DFT results

Task: estimate the ωB97M-V//r2SCAN+rVV10 result for butylamine adsorbed on amorphous Al2O3 surface with an OH density of 7.2 nm⁻² (cell footprint 1.11 nm²) (remark: not checked against measurements; one patch of a glass that a learned potential made; the slab has a lower form).
Answer: adsorption energy of the intact molecule, negative when bound -1.73 eV

Task: estimate the rev-vdW-DF2//r2SCAN+rVV10 result for triethylaluminium adsorbed on a full inhibitor layer of (dimethylamino)trimethylsilane (bound by SiMe3(NMe2) → SiC5H14N* + ½ H2; 1.9 per nm²) on bare ruthenium(0001) (cell footprint 1.57 nm²) (remark: not checked against measurements; the inhibitors move aside, over an unknown barrier).
Answer: adsorption energy of the intact molecule, negative when bound -0.71 eV

Task: estimate the optB88-vdW//r2SCAN+rVV10 result for Hf(NO3)4 adsorbed on bare copper(111) (cell footprint 0.88 nm²) (remark: not checked against measurements; the adsorbed molecule has a nearly broken bond).
Answer: adsorption energy of the intact molecule, negative when bound -1.02 eV

Q: What does optB88-vdW//r2SCAN+rVV10 give for tricarbonyl(cycloheptatriene)molybdenum adsorbed on a full inhibitor layer of aniline (bound by aniline → C6H6N* + ½ H2; 2.6 per nm²), less one molecule per cell, on bare molybdenum(110) (cell footprint 1.54 nm²) (remark: not checked against measurements; the adsorbed molecule has taken so much charge that it has all but reacted)?
A: The adsorption energy of the intact molecule, negative when bound is -4.54 eV.

Task: estimate the HSE06-D3(BJ)//r2SCAN+rVV10 result for H2O adsorbed on a full inhibitor layer of butylphosphonic acid (bound by BuPO3H2 + OH* → PC4H10O3* + H2O; 3.4 per nm²) on amorphous SiO2 surface with an OH density of 4.1 nm⁻² (cell footprint 1.45 nm²) (remark: r2SCAN+rVV10 missed its lab check on layers' densities and losses; one patch of a glass that a learned potential made; the slab has a lower form).
Answer: adsorption energy of the intact molecule, negative when bound -0.84 eV

Q: What does r2SCAN+rVV10 give for tricarbonyl(trimethylenemethane)ruthenium adsorbed on a full inhibitor layer of ethanethiol (bound by EtSH → C2H5S* + ½ H2; 5.0 per nm²), less one molecule per cell, on clean (100)-oriented TiN surface (cell footprint 1.78 nm²) (remark: not checked against measurements)?
A: The adsorption energy of the intact molecule, negative when bound is -1.06 eV.

Task: estimate the r2SCAN+rVV10 result for dichlorodimethylsilane adsorbed on bare W(110) (1.13 nm² cell).
Answer: adsorption energy of the intact molecule, negative when bound -0.84 eV

Q: What does optB88-vdW//r2SCAN+rVV10 give for TiBr4 adsorbed on amorphous Si3N4 with 4.3 NH2 and 4.3 NH per nm² (1.16 nm² cell) (remark: not checked against measurements; includes a surface proton's move; one patch of a glass that a learned potential made; the slab has a lower form)?
A: The adsorption energy of the intact molecule, negative when bound is -1.75 eV.

Q: What does optB88-vdW//r2SCAN+rVV10 give for tetrakis(dimethylamido)hafnium adsorbed on a full inhibitor layer of acetylacetone (enol) (bound by Hacac + OH* → C5H7O2* + H2O; 3.3 per nm²) on amorphous HfO2 surface with an OH density of 6.7 nm⁻² (cell footprint 1.19 nm²) (remark: not checked against measurements; one patch of a glass that a learned potential made)?
A: The adsorption energy of the intact molecule, negative when bound is -1.00 eV.